Computed values

Ge2InSbTe5 [P3m1], uniaxial [11-20] strain of +1% / rev-vdW-DF2 / unit cell dimension a 4.243 angstrom / unit-cell edge length c 17.16 angstrom / volumetric mass density 6.290 g/cm^3 / average distance from each atom to its closest neighbor 2.932 angstrom / smallest first-neighbour distance of indium 2.931 angstrom / distance from indium to the furthest atom in its first coordination sphere 3.141 angstrom [lab value: unstrained Ge2InSbTe5 (trigonal, P-3m1): density = 6.4356 g/cm³ (X-ray density from lattice parameters)]
Ni2Ti2N3F3 [R3], -2% (0001) biaxial strain / GGA-PBE / unit cell dimension a 5.069 angstrom / unit-cell edge length c 15.11 angstrom / volumetric mass density 4.623 g/cm^3 / average distance from each atom to its closest neighbor 1.950 angstrom / smallest first-neighbour distance of titanium 1.903 angstrom / distance from titanium to the furthest atom in its first coordination sphere 2.078 angstrom
CsSnI2Br [P4/mmm] / LDA / unit cell dimension a 6.072 angstrom / unit-cell edge length c 5.640 angstrom / volumetric mass density 4.674 g/cm^3 / average distance from each atom to its closest neighbor 3.171 angstrom / smallest first-neighbour distance of bromine 2.820 angstrom / distance from bromine to the furthest atom in its first coordination sphere 2.820 angstrom
Ti2RuCu intermetallic [P4mm] / GGA-PBEsol / unit cell dimension a 3.137 angstrom / unit-cell edge length c 5.717 angstrom / volumetric mass density 7.686 g/cm^3 / average distance from each atom to its closest neighbor 2.562 angstrom
MgAg3 intermetallic [Cmmm] / GGA-PBE / unit cell dimension a 6.059 angstrom / b 7.601 angstrom / unit-cell edge length c 3.150 angstrom / volumetric mass density 7.964 g/cm^3 / average distance from each atom to its closest neighbor 2.896 angstrom
ordered Sn0.125Si0.875 [Cm], uniaxial [100] strain of +3% / r²SCAN / unit cell dimension a 15.09 angstrom / b 3.912 angstrom / unit-cell edge length c 6.824 angstrom / volumetric mass density 2.966 g/cm^3 / average distance from each atom to its closest neighbor 2.393 angstrom / smallest first-neighbour distance of tin 2.515 angstrom
ordered Ge0.75Si0.25O2 [R-3], -1.2% (0001) biaxial strain / GGA-PBEsol / unit cell dimension a 6.459 angstrom / unit-cell edge length c 8.229 angstrom / volumetric mass density 6.265 g/cm^3 / average distance from each atom to its closest neighbor 1.836 angstrom / smallest first-neighbour distance of oxygen 1.811 angstrom / distance from oxygen to the furthest atom in its first coordination sphere 1.947 angstrom
AlGe2TaO6 [Fm-3m] / GGA-PBEsol / unit cell dimension a 7.654 angstrom / volumetric mass density 6.653 g/cm^3 / average distance from each atom to its closest neighbor 2.043 angstrom
praseodymium cobalt phosphide (PrCoP4) [Pbam] / GGA-PBE / unit cell dimension a 8.118 angstrom / b 15.88 angstrom / unit-cell edge length c 3.536 angstrom
silver telluride (Ag2Te) [F-43m], P = 1 GPa / GGA-PBE / unit cell dimension a 6.600 angstrom / volumetric mass density 7.932 g/cm^3 / average distance from each atom to its closest neighbor 2.858 angstrom / smallest first-neighbour distance of silver 2.858 angstrom / distance from silver to the furthest atom in its first coordination sphere 2.858 angstrom / (V − V_0)/V_0 -1.608 % [lab value: Ag2Te (orthorhombic) at ambient pressure: density = 8.4 g/cm³ (298 K)]
cadmium mercury selenide (Cd5HgSe6) [Cm], uniaxial [100] strain of +2.4% / GGA-PBEsol / unit cell dimension a 16.32 angstrom / b 4.290 angstrom / unit-cell edge length c 10.15 angstrom / volumetric mass density 5.992 g/cm^3 / average distance from each atom to its closest neighbor 2.641 angstrom / smallest first-neighbour distance of selenium 2.638 angstrom
cadmium gallium oxide (Cd3Ga2O6) [R3m], uniaxial [11-20] strain of -3% / GGA-PBEsol / unit cell dimension a 3.373 angstrom / unit-cell edge length c 45.50 angstrom / volumetric mass density 6.555 g/cm^3 / average distance from each atom to its closest neighbor 2.048 angstrom / smallest first-neighbour distance of oxygen 1.913 angstrom / distance from oxygen to the furthest atom in its first coordination sphere 2.250 angstrom